Simulation summary

PBEsol+D3(BJ) gives monoclinic SrClI (C2/m) (in the CaClI lattice) a hole effective mass (harmonic mean over directions) of 0.776 m₀.
r²SCAN predicts that tetragonal Sn4Au3CuLa2 (P-4m2) (+1.6% equibiaxial strain in (110)) has a cell length a of 4.595 Å, a unit cell dimension c of 11.49 Å, a density of 9.639 g/cm³, a mean nearest-neighbour (NN) spacing of 2.859 Å, a minimum first-shell coordination distance d_min of Sn of 2.671 Å and a maximum first-shell bond length around tin of 2.828 Å.
PET-OMat-S (machine-learned potential) gives cubic hafnium(IV) nitride (+1.2% uniaxial deformation along [111]) a strain energy of 1.225 meV per atom and a σ (uniaxial, tension positive) of 3.030 GPa.
GGA-PBEsol gives tetragonal Pd5MnSb (P4/mmm) a mean density of states in a window of roughly ±0.2 eV centred on EF of 0.315 states/eV per atom, a spin polarisation in the vicinity of the Fermi level of 48.20 %, a maximum local spin moment of 3.897 μB, a magnetocrystalline anisotropy energy (positive for an easy axis) of 0.000 meV per atom, a MAE per unit volume (positive for easy-axis anisotropy) of 0.004 MJ/m³ and a mL (most magnetic element) of 0.014 μB.
r²SCAN+SOC predicts that monoclinic AgAu6Fe2 (C2/m) has a mean density of states in a window of roughly ±0.2 eV centred on EF of 0.481 states/eV per atom, a maximum local spin moment of 3.327 μB and a magnitude of the largest atomic orbital magnetic moment of 0.021 μB.
r²SCAN+SOC predicts that orthorhombic Co2SrO3 (Cmmm) (remark: doubtful) has a maximum local spin moment of 1.369 μB.
LDA gives hexagonal Cd3Ru2Y (P6/mmm) a mean density of states in a window of roughly ±0.2 eV centred on EF of 1.041 states/eV per atom.
GGA-PBEsol predicts that trigonal W2GaNaO8 (P-3m1) has a refractive index at 193 nm of 1.965, an extinction coefficient at 193 nm of 0.630, a polarization-averaged long-wavelength refractive index of 1.804 and a Δn (ne − no) of -0.057.